Computed values

DFT-r2SCAN predicts that Y2Co2Sn (Cmmm) (remark: metallic, and in good metals electrons carry most of the heat) has a Pugh's ductility index (B/G) of 1.95, a longitudinal sound velocity of 4.55 km s⁻¹, a speed of sound (transverse waves) of 2.51 km s⁻¹, an average acoustic velocity of 2.80 km s⁻¹, a Θ_D of 303 K and a minimum phonon thermal conductivity of 0.70 W/m·K.
DFT-r2SCAN gives Cu2Te2O5Br2 (P-4) a Pugh's ductility index (B/G) of 1.73, a longitudinal sound velocity of 3.32 km s⁻¹, a speed of sound (transverse waves) of 1.90 km s⁻¹, an average acoustic velocity of 2.11 km s⁻¹, a Θ_D of 239 K and a minimum phonon thermal conductivity of 0.57 W/m·K.
DFT-r2SCAN predicts that the strontium iridium niobium oxide Sr2IrNbO6 (P2_1/m) has a Pugh's ductility index (B/G) of 2.78, a longitudinal sound velocity of 6.15 km s⁻¹, a speed of sound (transverse waves) of 3.03 km s⁻¹, an average acoustic velocity of 3.40 km s⁻¹, a Θ_D of 435 K and a minimum phonon thermal conductivity of 1.3 W/m·K.
r2SCAN+rVV10 predicts that As2TeSe2 (C2/m) has a Pugh's ductility index (B/G) of 1.47, a longitudinal sound velocity of 3.03 km s⁻¹, a speed of sound (transverse waves) of 1.81 km s⁻¹, an average acoustic velocity of 2.01 km s⁻¹, a Θ_D of 201 K and a minimum phonon thermal conductivity of 0.42 W/m·K.
DFT-r2SCAN gives La2MgGa intermetallic (P4/mmm) (remark: metallic, and in good metals electrons carry most of the heat) a Pugh's ductility index (B/G) of 2.01, a longitudinal sound velocity of 3.61 km s⁻¹, a speed of sound (transverse waves) of 1.97 km s⁻¹, an average acoustic velocity of 2.20 km s⁻¹, a Θ_D of 213 K and a minimum phonon thermal conductivity of 0.44 W/m·K.
DFT-r2SCAN predicts that the yttrium indium nitride Y2InN (Cmcm) (remark: metallic, and in good metals electrons carry most of the heat) has a Pugh's ductility index (B/G) of 1.42, a longitudinal sound velocity of 5.36 km s⁻¹, a speed of sound (transverse waves) of 3.23 km s⁻¹, an average acoustic velocity of 3.57 km s⁻¹, a Θ_D of 388 K and a minimum phonon thermal conductivity of 0.88 W/m·K.
DFT-r2SCAN gives the hafnium zirconium copper antimonide Hf3Zr3CuSb2 (P-62m) (remark: metallic, and in good metals electrons carry most of the heat) a Pugh's ductility index (B/G) of 1.71, a longitudinal sound velocity of 4.78 km s⁻¹, a speed of sound (transverse waves) of 2.74 km s⁻¹, an average acoustic velocity of 3.04 km s⁻¹, a Θ_D of 327 K and a minimum phonon thermal conductivity of 0.75 W/m·K.
DFT-r2SCAN predicts that Ca2Ag3Au (Cm) (remark: metallic, and in good metals electrons carry most of the heat) has a Pugh's ductility index (B/G) of 3.58, a longitudinal sound velocity of 3.39 km s⁻¹, a speed of sound (transverse waves) of 1.53 km s⁻¹, an average acoustic velocity of 1.73 km s⁻¹, a Θ_D of 181 K and a minimum phonon thermal conductivity of 0.45 W/m·K.
DFT-r2SCAN predicts that Hf2TiIr3 intermetallic (Immm) (remark: metallic, and in good metals electrons carry most of the heat) has a Pugh's ductility index (B/G) of 2.48, a longitudinal sound velocity of 4.61 km s⁻¹, a speed of sound (transverse waves) of 2.36 km s⁻¹, an average acoustic velocity of 2.65 km s⁻¹, a Θ_D of 307 K and a minimum phonon thermal conductivity of 0.79 W/m·K.
DFT-r2SCAN predicts that Y2GeMoO8 (I-4) has a Pugh's ductility index (B/G) of 4.90, a longitudinal sound velocity of 5.99 km s⁻¹, a speed of sound (transverse waves) of 2.40 km s⁻¹, an average acoustic velocity of 2.72 km s⁻¹, a Θ_D of 354 K and a minimum phonon thermal conductivity of 1.1 W/m·K.
DFT-r2SCAN predicts that Sc2Zn3Sn3 intermetallic (Pmmm) (remark: metallic, and in good metals electrons carry most of the heat) has a Pugh's ductility index (B/G) of 2.50, a longitudinal sound velocity of 4.11 km s⁻¹, a speed of sound (transverse waves) of 2.10 km s⁻¹, an average acoustic velocity of 2.35 km s⁻¹, a Θ_D of 259 K and a minimum phonon thermal conductivity of 0.63 W/m·K.
r2SCAN+U gives Co2P2O7·2H2O (P2_1/c) a Pugh's ductility index (B/G) of 1.93, a longitudinal sound velocity of 6.08 km s⁻¹, a speed of sound (transverse waves) of 3.37 km s⁻¹, an average acoustic velocity of 3.75 km s⁻¹, a Θ_D of 526 K and a minimum phonon thermal conductivity of 1.6 W/m·K.
DFT-r2SCAN predicts that the lanthanum yttrium cobalt germanide LaYCo2Ge4 (Amm2) (remark: metallic, and in good metals electrons carry most of the heat) has a Pugh's ductility index (B/G) of 2.06, a longitudinal sound velocity of 4.86 km s⁻¹, a speed of sound (transverse waves) of 2.64 km s⁻¹, an average acoustic velocity of 2.94 km s⁻¹, a Θ_D of 332 K and a minimum phonon thermal conductivity of 0.81 W/m·K.
DFT-r2SCAN gives NbPd5Ag2 (I4/mmm) (remark: metallic, and in good metals electrons carry most of the heat) a Pugh's ductility index (B/G) of 2.72, a longitudinal sound velocity of 4.68 km s⁻¹, a speed of sound (transverse waves) of 2.32 km s⁻¹, an average acoustic velocity of 2.61 km s⁻¹, a Θ_D of 310 K and a minimum phonon thermal conductivity of 0.83 W/m·K.
r2SCAN+rVV10 predicts that CsBr3 (cesium tribromide) (Pnma) has a Pugh's ductility index (B/G) of 3.12, a longitudinal sound velocity of 2.07 km s⁻¹, a speed of sound (transverse waves) of 0.98 km s⁻¹, an average acoustic velocity of 1.10 km s⁻¹, a Θ_D of 98 K and a minimum phonon thermal conductivity of 0.20 W/m·K.
DFT-r2SCAN gives CaAgIn6 intermetallic (P4/mmm) (remark: metallic, and in good metals electrons carry most of the heat) a Pugh's ductility index (B/G) of 6.94, a longitudinal sound velocity of 2.79 km s⁻¹, a speed of sound (transverse waves) of 0.97 km s⁻¹, an average acoustic velocity of 1.10 km s⁻¹, a Θ_D of 110 K and a minimum phonon thermal conductivity of 0.30 W/m·K.
DFT-r2SCAN predicts that the barium oxide BaO3 (Aea2) has a Pugh's ductility index (B/G) of 2.97, a longitudinal sound velocity of 4.11 km s⁻¹, a speed of sound (transverse waves) of 1.98 km s⁻¹, an average acoustic velocity of 2.23 km s⁻¹, a Θ_D of 259 K and a minimum phonon thermal conductivity of 0.69 W/m·K.
DFT-r2SCAN gives the zirconium cobalt germanide Zr2CoGe (P2_1/m) (remark: metallic, and in good metals electrons carry most of the heat) a Pugh's ductility index (B/G) of 2.21, a longitudinal sound velocity of 5.36 km s⁻¹, a speed of sound (transverse waves) of 2.85 km s⁻¹, an average acoustic velocity of 3.18 km s⁻¹, a Θ_D of 362 K and a minimum phonon thermal conductivity of 0.90 W/m·K.
DFT-r2SCAN gives Pu(TeO3)2 (P21/c) a Pugh's ductility index (B/G) of 1.60, a longitudinal sound velocity of 3.51 km s⁻¹, a speed of sound (transverse waves) of 2.05 km s⁻¹, an average acoustic velocity of 2.27 km s⁻¹, a Θ_D of 273 K and a minimum phonon thermal conductivity of 0.69 W/m·K.
DFT-r2SCAN gives Pr3WO6Cl3 (P6_3/m) a Pugh's ductility index (B/G) of 1.85, a longitudinal sound velocity of 5.27 km s⁻¹, a speed of sound (transverse waves) of 2.95 km s⁻¹, an average acoustic velocity of 3.29 km s⁻¹, a Θ_D of 390 K and a minimum phonon thermal conductivity of 0.99 W/m·K.
DFT-r2SCAN predicts that the gadolinium rhodium silicide GdRh2Si2 (I4/mmm) (remark: metallic, and in good metals electrons carry most of the heat) has a Pugh's ductility index (B/G) of 1.63, a longitudinal sound velocity of 5.90 km s⁻¹, a speed of sound (transverse waves) of 3.43 km s⁻¹, an average acoustic velocity of 3.81 km s⁻¹, a Θ_D of 446 K and a minimum phonon thermal conductivity of 1.1 W/m·K.
r2SCAN+rVV10 predicts that C5H5AgO4 (P2_1) has a Pugh's ductility index (B/G) of 3.22, a longitudinal sound velocity of 3.04 km s⁻¹, a speed of sound (transverse waves) of 1.42 km s⁻¹, an average acoustic velocity of 1.60 km s⁻¹, a Θ_D of 223 K and a minimum phonon thermal conductivity of 0.72 W/m·K.
DFT-r2SCAN predicts that Ag2Bi (Fd-3m) (remark: metallic, and in good metals electrons carry most of the heat) has a Pugh's ductility index (B/G) of 3.80, a longitudinal sound velocity of 3.16 km s⁻¹, a speed of sound (transverse waves) of 1.40 km s⁻¹, an average acoustic velocity of 1.58 km s⁻¹, a Θ_D of 168 K and a minimum phonon thermal conductivity of 0.43 W/m·K.
DFT-r2SCAN predicts that Zn2MoO4(SeO3) (P2_1) has a Pugh's ductility index (B/G) of 2.21, a longitudinal sound velocity of 4.08 km s⁻¹, a speed of sound (transverse waves) of 2.17 km s⁻¹, an average acoustic velocity of 2.42 km s⁻¹, a Θ_D of 300 K and a minimum phonon thermal conductivity of 0.81 W/m·K.